Simulation summary

Cu2CaSiS3Se (space group Cm) | PBEsol | static ε$_{r}$: 12
orthorhombic RbSc$_{2}$F$_{7}$ (space group Cmmm) | r2SCAN | static ε$_{r}$: 9
AgMgZnGaS4 (space group I-4) | r2SCAN+D4 | static ε$_{r}$: 8
tetragonal BeZn$_{3}$Te$_{4}$ (space group P$\bar{4}$m2), under biaxial strain of -2.4% in the (100) plane | PBEsol | static ε$_{r}$: 11
orthorhombic HfSi$_{2}$GeO$_{8}$ (space group Cmm2) | r2SCAN | static ε$_{r}$: 26
hexagonal BaMg$_{3}$S$_{4}$ (space group P6$_{3}$/mmc) | PBEsol | static ε$_{r}$: 16
monoclinic SrLi$_{2}$GeS$_{2}$Se$_{2}$ (space group C2) | r2SCAN | static ε$_{r}$: 10
orthorhombic La$_{4}$Se$_{3}$SF$_{4}$ (space group Fmm2) | PBEsol (remark: doubtful) | static ε$_{r}$: 18
SrPtTeO6 (space group P312), -3% biaxial strain in the (0001) plane | PBEsol | static ε$_{r}$: 9
KAuCl2 (space group P6_3/mmc, no. 194) | PBEsol | static ε$_{r}$: 4
monoclinic RbHS (space group P2$_{1}$/m) | r2SCAN | static ε$_{r}$: 6
trigonal RbLiTiF$_{6}$ (space group P312) | PBEsol | static ε$_{r}$: 6
orthorhombic Mg$_{2}$CdHgS$_{2}$Se$_{2}$ (space group Pmm2), under biaxial strain of +3% in the (010) plane | PBEsol (remark: doubtful) | static ε$_{r}$: 11
rhombohedral MgCd$_{5}$Te$_{6}$ (space group R3) | PBEsol (remark: doubtful) | static ε$_{r}$: 11
CsH2N (space group Cm) | r2SCAN | static ε$_{r}$: 16
monoclinic Sr$_{2}$TaNbO$_{7}$ (space group Cm), under biaxial strain of -3% in the (001) plane | PBEsol | static ε$_{r}$: 9
orthorhombic Ba$_{3}$Sn$_{2}$O$_{7}$ (space group Cmmm), (001) biaxial strain, ε$_{∥}$ = +2%, ε$_{⊥}$ = 0 | r2SCAN | static ε$_{r}$: 24
orthorhombic Mg$_{2}$PN$_{3}$ (space group Cmc2$_{1}$), uniaxially strained by -0.5% along [001] | r2SCAN | static ε$_{r}$: 9
CdSb2 (space group Pna21) | PBEsol (remark: doubtful) | static ε$_{r}$: 16
cubic Ba$_{4}$PoTe$_{3}$ (space group Pm$\bar{3}$m), under biaxial strain of +0.8% in the (001) plane | r2SCAN | static ε$_{r}$: 12
HfO2 (space group Pca21), +2.4% shear strain between [100] and [010] | r2SCAN | static ε$_{r}$: 22 [measured: HfO2 (orthorhombic ferroelectric, Pca21): static permittivity = 30 (approximate value, polycrystalline film)]
cubic MgZrIrIn (space group F$\bar{4}$3m) | LDA | static ε$_{r}$: 36
rhombohedral Cs$_{4}$ZnSb$_{2}$ (space group R$\bar{3}$m) | PBEsol (remark: doubtful) | static ε$_{r}$: 9
monoclinic AgZn$_{2}$AlSe$_{3}$S (space group Cm) | PBEsol (remark: doubtful) | static ε$_{r}$: 10
monoclinic Sc$_{2}$B$_{2}$O$_{4}$SeS (space group Cm) | PBEsol | static ε$_{r}$: 15
BaSr2As2 (space group P-3m1) | PBEsol | static ε$_{r}$: 17
tetragonal RbKLi$_{2}$Se$_{2}$ (space group P4mm), (110) biaxial strain, ε$_{∥}$ = +3%, ε$_{⊥}$ = 0 | r2SCAN+D3(BJ) | static ε$_{r}$: 9
orthorhombic Zn$_{2}$PN$_{3}$ (space group Cmc2$_{1}$), uniaxially strained by +2% along [100] | PBEsol | static ε$_{r}$: 11
rhombohedral K$_{3}$CuC$_{4}$N$_{4}$ (space group R3c) | PBEsol | static ε$_{r}$: 6
monoclinic La$_{2}$Sr$_{2}$S$_{3}$OCl$_{2}$ (space group Pm) | PBEsol | static ε$_{r}$: 8
K3InCl6 (space group R-3) | PBEsol | static ε$_{r}$: 6
cubic As$_{4}$SiS$_{8}$ (space group F$\bar{4}$3m) | PBEsol | static ε$_{r}$: 24